Calculated properties

* short-circuited CoAl/BaTiO3/CoAl (001) heterostructure with Co-terminated CoAl and with BaTiO3 in the tetragonal P4mm phase, 16 cation planes thick, ending in TiO2 below and BaO above, CsCl-type CoAl strained to fit the film, abrupt single-domain model: PBEsol on r²SCAN+rVV10 geometries (remark: not checked against measurements; carriers spilled into the film in r2SCAN+rVV10, so barriers and fields reflect a pinned band edge, not the interface; sensitive to spin) shift in the average of the top and bottom electron barriers on switching the polarization from down to up -0.01 eV
* a-In–Ga–Zn–O with cation ratio In:Ga:Zn = 1:3:2, Zn atom (bonded to 4 O at 1.94 to 2.02 Å), defect-free, quenched sample 4: r²SCAN (remark: such values missed their lab check; a learned potential made the glass; the sign means little, as η is near 1) ⁶⁷Zn NMR quadrupolar coupling parameter C_Q -14.1 MHz, quadrupolar asymmetry parameter η_Q 0.91
* a-As2Se3, reaction As-As + H2O → As-OH + H-As of one molecule with one As-As bond, at one 2.48 Å bond picked as typical, with the attacked As bonded to 2 Se and 1 As, and the leaving As to 2 Se and 1 As at angles of 87° and 88° to the bond, at the transition state: r²SCAN+rVV10 (remark: a learned potential made the glass; other bonds change too) imag. freq. (rest of host fixed) 271 1/cm, distance d between the As at the site of attack and the leaving As 3.65 angstrom, As···O separation of the attacked centre and the guest molecule's O 1.99 angstrom, separation between the incoming molecule's O and the transferred H 1.16 angstrom, As···H distance (leaving atom to transferred atom) 1.81 angstrom
* aqueous conversion of [Ni(OH)2(H2O)4]⁺ (octahedral, doublet) to [NiO(H2O)5]⁺ (octahedral, quartet), balanced by liquid water: ωB97M-V/SMD//B3LYP-D4 with no outer waters (remark: not checked against measurements) standard free energy change ΔG° at 25 °C -7.7 kJ/mol
* Cl diffusion along the Σ5 (310)[001] symmetric tilt grain boundary in bcc Mo: r²SCAN (remark: this method missed its lab check) solute segregation energy from the preferred site in bulk molybdenum (negative for binding) -1.80 eV
* the reaction NH3* → NH2* + H* on Ru(0001) precovered with 1.3 chd per nm², 1.59 nm² cell, chd: 1,3-cyclohexadiene: r²SCAN+rVV10//rev-vdW-DF2 (remark: the same calculation in rev-vdW-DF2 missed its lab check on clean surfaces' barriers; the search may have missed a lower arrangement of the layer) activation energy from the adsorbed reactant 1.23 eV, reverse reaction barrier with respect to separately adsorbed products 1.50 eV
* gaseous ZrCl4(C2H4)⁻, doublet, anion of: tetrachloro(ethylene)zirconium: ωB97X-D3(BJ) q_Hirshfeld(Zr) 0.45 e, Hirshfeld charge q(Cl) per atom -0.32 e, net charge on the bound ethylene molecule from Hirshfeld population analysis -0.19 e, Hirshfeld spin on Zr 0.34, minimum Hirshfeld spin population on any Cl atom 0.01, most positive spin population of an individual chlorine atom from Hirshfeld analysis 0.04
* adlayer of atomic Ru on Ru/Si-terminated CsCl-type RuSi(110), 0.97 nm² cell: optB88-vdW//rev-vdW-DF2 (remark: not checked against measurements; the surface itself rearranges; lies above a mixture of thinner and denser layers in rev-vdW-DF2; the program warned about an electronic state) average formation energy per adsorbate at a coverage of 10.3 nm⁻², relative to bulk Ru 1.03 eV